According to HSE06 ΔSCF on r²SCAN+rVV10 geometries, a surface Sn atom (bonded to 5 O, and to O of the adsorbate; 1.5 Å below the adsorbate-free surface's top heavy atom; one of 2 alike) beside reacted hexafluoroacetylacetone (enol) (split into C5HF6O2 (on Sn) and H (on O)) on bare rutile SnO2(110) (coverage 0.78 per nm²) (remark: its lab check passed, but had no case like this; its calibration, in a metal, may not carry over; other products may be lower) has a BE(Sn 3d5/2) relative to E_vac of the surface prior to adsorption (single-line experimental calibration) of 493.51 eV.